DFT results

At the MS0 level, a (101)-oriented MgLa₂N₂ surface (I4/mmm, No. 139) (d_slab = 10.8 Å) shows a work function Φ of 2.30 eV.

At the HSE12 level, a (010)-oriented La₃Ni₄Si₂ surface (C2/m, No. 12) (d_slab = 4.0 Å) shows a work function Φ of 2.71 eV.

At the DFT (PBEsol) level, a (101̄1)-oriented SrOs₂O₆ surface (P3̄1m, No. 162) (d_slab = 10.2 Å) shows a work function Φ of 4.27 eV.

At the hybrid DFT (HSE06) level, a (110)-oriented V₂Ru₂Ga surface (Cmcm, No. 63) (d_slab = 5.9 Å) shows a work function Φ of 3.72 eV.